r2SCAN+rVV10 run on rhombohedral zirconium nitride iodide [No. 166], at 600 kelvin finished: size of cubic forces relative to harmonic forces in per cent for classical thermal motion = 18, percent of heat-carrying phonon scattering due to four-phonon processes = 8, coherence contribution to lattice thermal conductivity in percent = 3
r2SCAN meta-GGA run on AgCuCdSiSe4 [I-4], at 300 K finished: size of cubic forces relative to harmonic forces in per cent for classical thermal motion = 22, percent of heat-carrying phonon scattering due to four-phonon processes = 24, coherence contribution to lattice thermal conductivity in percent = 10
r2SCAN meta-GGA run on triclinic strontium diselenite [No. 2], at 600 kelvin finished: size of cubic forces relative to harmonic forces in per cent for classical thermal motion = 23, percent of heat-carrying phonon scattering due to four-phonon processes = 21, coherence contribution to lattice thermal conductivity in percent = 46
r2SCAN meta-GGA run on tetragonal Zr2La2O5S2 [No. 139], at 300 kelvin finished: size of cubic forces relative to harmonic forces in per cent for classical thermal motion = 15, percent of heat-carrying phonon scattering due to four-phonon processes = 5, coherence contribution to lattice thermal conductivity in percent = 3
r2SCAN meta-GGA run on Sr3Ga3Ge2SbO14 [P321], at 600 K finished: size of cubic forces relative to harmonic forces in per cent for classical thermal motion = 22, percent of heat-carrying phonon scattering due to four-phonon processes = 28, coherence contribution to lattice thermal conductivity in percent = 53
r2SCAN+rVV10 run on rhombohedral Bi2CaSe4 [No. 166], at 600 kelvin finished: size of cubic forces relative to harmonic forces in per cent for classical thermal motion = 29, percent of heat-carrying phonon scattering due to four-phonon processes = 14, coherence contribution to lattice thermal conductivity in percent = 15
r2SCAN meta-GGA run on orthorhombic SrB4S7 [No. 31], at 600 kelvin finished: size of cubic forces relative to harmonic forces in per cent for classical thermal motion = 19, percent of heat-carrying phonon scattering due to four-phonon processes = 14, coherence contribution to lattice thermal conductivity in percent = 19
r2SCAN meta-GGA run on orthorhombic Gd2GeO5 [No. 62], at 600 kelvin finished: size of cubic forces relative to harmonic forces in per cent for classical thermal motion = 21, percent of heat-carrying phonon scattering due to four-phonon processes = 7, coherence contribution to lattice thermal conductivity in percent = 19